DFT results

Calculations on CsAu3 in I41/amd (element: Au) with r2SCAN, with a core hole yield a mean Au 4f7/2 core-level binding energy from core-hole calculations of 84.23 eV and a maximum Au 4f7/2 BE difference between sites of 0.03 eV.